First-principles data

Q: What does DD-PBE0 on HSE06 geometries give for a Ti_Si-C_i pair in 4H-silicon carbide (P6_3mc) (4H polytype, charge +1, spin 1/2, on the quasi-cubic site of Si, about Cs symmetry, nucleus: Si with 4 C at 1.78 to 1.86 Å, 2.79 Å from the atom with the most spin) (remark: this charge is never the stable one; the isotropic part lacks core polarization)?
A: The isotropic ²⁹Si hyperfine coupling a is -54.2 MHz and the axial ²⁹Si hyperfine coupling b (A∥ = a + 2b) is -11.4 MHz.